Calculated properties

Sr2Zn5Sn3 (No. 99), neutral vacant Sn site (Va_Sn) (site 2 of 3), 30-atom cell
functional: DFT-r2SCAN
DOS within ~0.4 eV of EF: 0.310 states/eV per atom

La2Cu2Al5Ga (Amm2)
functional: DFT-r2SCAN
E_form: -0.56 eV/atom

Mg3Ga (Pm-3m), (111) surface, 10.0 Å film
functional: DFT-r2SCAN
remark: doubtful
DOS within ~0.2 eV of EF: 0.330 states/eV per atom

PtNiSb4 (No. 10), neutral Pt-on-Sb antisite defect (Pt_Sb) (next to 2 Ni, 1 Pt and 1 Sb), 24-atom cell
functional: MS-B86bl
DOS within ~0.4 eV of EF: 0.384 states/eV per atom

Pd3Ag8 (C2/m)
functional: PET-OMat-S (machine-learned potential)
E_form: -0.07 eV/atom

Co4B6O13 (No. 217), Cu incorporated on the Co sublattice (Cu_Co), 1 in 8
functional: DFT-r2SCAN
remark: not the ground state
net spin magnetic moment per cell: 22 μB
max. atomic spin moment ms: 2.618 μB

MnP-type IrSi (Pnma), (110) surface, 8.4 Å film
functional: SOGGA
remark: doubtful: it includes the strain energy of another functional's geometry
surface energy σ: 2.49 J/m^2

avogadrite (KBF4), (100)-oriented surface, 8.6 Å film
functional: DFT-HSE06
E_vac − E_CBM: 0.70 eV

SrAu3In3 (No. 59), neutral vacant Au site (Va_Au) (7-fold site), 28-atom cell
functional: DFT-r2SCAN
mean outward NN displacement Δr around the defect: -0.103 Å
maximum atomic displacement in the host lattice: 0.136 Å

PbCd5S3Se3 (No. 8), neutral native Se interstitial (Se_i), 36-atom cell, from the pure elements
functional: DFT-PBEsol
formation energy: 0.88 eV

(100)-oriented PbO2 surface (No. 62), 16.3 Å film
functional: HSEsol+SOC
E_vac − E_CBM: 7.33 eV

MnFeNi6 (No. 123)
functional: DFT-r2SCAN
DOS within ~0.4 eV of EF: 0.514 states/eV per atom
electron spin polarization in an energy window around EF: -41.41 %
max. atomic spin moment ms: 3.605 μB

ScZr2Ni2 (P4/mbm), (100) surface, 14.5 Å film
functional: DFT-r2SCAN
DOS within ~0.2 eV of EF: 0.903 states/eV per atom

MgZnSe2 (No. 156), P incorporated on the Se sublattice (P_Se) (next to 1 Mg and 3 Zn), 1 in 18
functional: DFT-PBEsol
remark: doubtful
net spin magnetic moment per cell: 0.183 μB
max. atomic spin moment ms: 0.028 μB

(110)-oriented Ta2NbMo3 surface (No. 123), 6.8 Å film
functional: DFT-HSE06
remark: doubtful: it includes the strain energy of another functional's geometry
surface energy σ: 3.07 J/m^2

Ba7Sr4Ca (P-3m1), (10-10) surface, 11.7 Å film
functional: DFT-PBEsol
work function Φ: 2.50 eV

(110)-oriented HfWO4 surface (No. 109), 4.8 Å film
functional: WC
E_vac − E_CBM: 4.31 eV

V3PO7 (R3m), (11-20) surface, 12.0 Å film
functional: DFT-HSE06
net magnetic moment μ: 0.55 Bohr magnetons per atom

In3Te (P4/mmm), (110) surface, 8.3 Å film
functional: DFT-r2SCAN
computed energy gap: 0.00 eV

LaIr4Zn8 (No. 12), In incorporated on the Zn sublattice (In_Zn) (next to 4 Ir and 6 Zn), 1 in 16
functional: DFT-r2SCAN
a: 10.30 Å
lattice parameter b: 8.714 Å
unit-cell parameter c: 5.606 Å
average distance from the impurity site to the 10 nearest atoms: 2.808 Å
atomic volume change ΔΩ/Ω0: 2.055 %

(010)-oriented TiRh2 surface (No. 62), 8.2 Å film
functional: DFT-HSE06
work function Φ: 4.25 eV

Sn2Ge3Te5 (Cm), (010) surface, 8.5 Å film
functional: HISS
computed Eg^dir: 1.041 eV

Hf3TaO (No. 166)
functional: DFT-PBEsol
DOS within ~0.4 eV of EF: 0.644 states/eV per atom

LaCdGa3 (F222)
functional: DFT-PBEsol
remark: doubtful: it relaxed to a cell whose proportions differ from the given one's by over 8%
volume: 20.8 A^3/atom